Q: What does r²SCAN+D3(BJ)-ATM give for Ag₅AlCu₆ (space group Cm, No. 8) (remark: doubtful)?
A: The DOS within ~0.4 eV of EF is 0.261 states/eV per atom.

Task: estimate the GGA-PBEsol result for Sc8C2N2Se3S (space group C2/m).
Answer: DOS within ~0.4 eV of EF 0.269 states/eV per atom and energy of mixing ΔE_mix (reference states: Sc₄CNSe₂ and Sc₄CNS₂, both in space group P2/m) 7.282 meV per atom

Q: What does optB86b-vdW give for a neutral Cu vacancy in CuPtSb (space group F-43m) (24-atom cell)?
A: The DOS within ~0.4 eV of EF is 0.503 states/eV per atom.

Task: estimate the GGA-PBEsol result for NbNi₂Rh (space group P4/mmm, No. 123).
Answer: DOS within ~0.4 eV of EF 0.644 states/eV per atom

Q: What does r²SCAN give for the neutral Au vacancy (VAu) in Au₃Ca₃Mg₂ (space group P6₃/mcm, No. 193) (32-atom cell)?
A: The DOS within ~0.4 eV of EF is 0.529 states/eV per atom.

Q: What does r²SCAN give for a neutral Ti vacancy (next to 10 Ge) in Ti4GaGe7 (space group C2) (48-atom cell)?
A: The DOS within ~0.4 eV of EF is 0.327 states/eV per atom.

Task: estimate the SG4 result for CS₃Sc₄ (space group Cmmm, No. 65).
Answer: DOS within ~0.4 eV of EF 0.313 states/eV per atom

Q: What does rev-vdW-DF2 give for Ti substituting for Nb in NbPt6In (space group P4/mmm) (1 in 4)?
A: The DOS within ~0.4 eV of EF is 0.401 states/eV per atom.

Task: estimate the MS-PBEl result for MoReSn₂W₂ (space group Cmcm, No. 63).
Answer: DOS within ~0.4 eV of EF 0.428 states/eV per atom

Task: estimate the HSE12s result for Bi substituting for As in Pd7ZnAs2Te2 (space group I4/mmm) (1 in 4).
Answer: DOS within ~0.4 eV of EF 0.312 states/eV per atom

Task: estimate the vdW-DF-cx result for Al₄Au₂SiY (space group P4/nmm, No. 129).
Answer: DOS within ~0.4 eV of EF 0.230 states/eV per atom

Task: estimate the AM05 result for As at the Ge position (AsGe) (site 1 of 2) in CGe₃Si₄ (space group P-4m2, No. 115) (1 in 12).
Answer: DOS within ~0.4 eV of EF 0.146 states/eV per atom

Q: What does r²SCAN give for Ni at the Fe position (NiFe) (site 5 of 5) in CoFe₅Mn₂ (space group R3m, No. 160) (20% Ni)?
A: The DOS within ~0.4 eV of EF is 1.529 states/eV per atom.

Task: estimate the PBEsol+D3(BJ)+SOC result for Ag at the Au position (AgAu) in AuCu₂ (space group P6₃/mmc, No. 194) (25% Ag).
Answer: DOS within ~0.4 eV of EF 0.325 states/eV per atom

Task: estimate the HSEsol result for Ag₄Au₄Pd (space group I4/mmm, No. 139).
Answer: DOS within ~0.4 eV of EF 0.189 states/eV per atom

Task: estimate the LDA result for Nb5Pt3O (space group P63/mcm).
Answer: DOS within ~0.4 eV of EF 0.756 states/eV per atom